First-principles data

Compound; Space group; Case; Functional; Remark; Result
Mo; Im-3m; Cl-S pair (Cl on Mo's site and S on Mo's site), 108-site supercell, 4.49 Å apart, on lattice sites 4.46 Å apart, sharing 1 host neighbour; PBEsol on rescaled r2SCAN geometries; "the same calculation in r2SCAN missed its lab check on indium's pairs in Cu and Ag; may not be converged with the k-mesh"; E_bind (> 0 attractive, < 0 repulsive) -0.012 eV
cubic copper (Cu); Fm-3m, cubic; interstitial C paired with V substituting for Cu, 108-site supercell, 3.06 Å apart, sharing 3 host neighbours, C beside 6 Cu; RPBE on rescaled r2SCAN geometries; not checked against measurements; E_bind (> 0 attractive, < 0 repulsive) 0.037 eV
hexagonal ruthenium metal (Ru); P6_3/mmc, hexagonal; Si_Ru + O_i defect complex, 96-site supercell, 2.94 Å apart, sharing 3 host neighbours, O beside 4 Ru; r²SCAN; not checked against measurements; E_bind (> 0 attractive, < 0 repulsive) -0.218 eV
Ir; Fm-3m; Cu-O pair (Cu on Ir's site and O off-centre on a vacant Ir site), 108-site supercell; r²SCAN; "this method missed its lab check on indium's pairs in Cu and Ag; may include binding to the vacancy beside O"; E_b of the most stable configuration found (E_b > 0 for attraction) 0.229 eV